* CH3 adsorbed on Ru(10-15) precovered with 1.8 (EtCp) per nm², 1.69 nm² cell: rev-vdW-DF2 d_min(C–Ru), adsorbate C to surface Ru 2.16 angstrom, d_min(H–Ru), adsorbate H to surface Ru 2.00 angstrom, longest C–H bond in the adsorbed species 1.15 angstrom
* CH3CO* on Al/Ru-terminated RuAl(110): rev-vdW-DF2 d_min(C–Ru), adsorbate C to surface Ru 2.02 angstrom, d_min(O–Al), adsorbate O to surface Al 1.88 angstrom, d_min(O–Ru), adsorbate O to surface Ru 2.25 angstrom, adsorbate C–H bond length 1.10 angstrom, carbon–carbon bond length in the adsorbate 1.51 angstrom, adsorbate C–O bond length 1.38 angstrom